Calculated properties

crystal; space group; system; method; remark; result
CdSn₃Zn₂O₆ (cadmium tin zinc oxide); Pm, No. 6; -; r²SCAN+D3(BJ); doubtful: a label or description may not fit the structure that was computed; "lattice constant a 6.475 Å; lattice constant b 3.357 Å; lattice constant c 9.412 Å"
intermetallic ScTaCo₂Bi₂; Pmn2₁, No. 31; -; r²SCAN; -; "lattice constant a 4.310 Å; lattice constant b 8.635 Å; lattice constant c 6.106 Å; density 11.13 g/cm³; mean distance to the nearest neighbour 2.546 Å; shortest distance between two atoms 2.421 Å"
intermetallic RuCuAl₃; I4mm, No. 107; -; GGA-PBEsol; -; "lattice constant a 3.127 Å; lattice constant c 13.82 Å"
PtNi3Zn4; Pmmm; -; r²SCAN; -; "lattice constant a 3.358 Å; lattice constant b 3.834 Å; lattice constant c 7.641 Å"
Cu₂ZnGeTe₄; I-4, No. 82; Zr substitutional on Cu (Zr_{Cu}) (site 2 of 2), 1 in every 8 substituted; r²SCAN; -; "lattice constant a 6.109 Å; lattice constant c 12.14 Å; mean distance from the doped site to its 4 nearest neighbours 2.754 Å; change in volume per atom 4.164 %"
AgCu₂PS₄; Pmn2₁, No. 31; Br substitutional on S (Br_{S}) (site 1 of 3), 1 in every 16 substituted; r²SCAN; -; "lattice constant a 7.628 Å; lattice constant b 6.492 Å; lattice constant c 6.136 Å; mean distance from the doped site to its 4 nearest neighbours 2.647 Å; change in volume per atom 2.846 %"
wurtzite BN; -; Se substitutional on B (Se_{B}), 1 in every 24 substituted; r²SCAN; -; "lattice constant a 2.591 Å; lattice constant c 4.279 Å; mean distance from the doped site to its 4 nearest neighbours 1.978 Å; change in volume per atom 5.462 %"
Sb₂Se₂Te; R-3m, No. 166; P substitutional on Sb (P_{Sb}), 1 in every 14 substituted; r²SCAN+rVV10; -; "lattice constant a 4.118 Å; lattice constant c 29.82 Å; mean distance from the doped site to its 6 nearest neighbours 2.863 Å; change in volume per atom 0.254 %"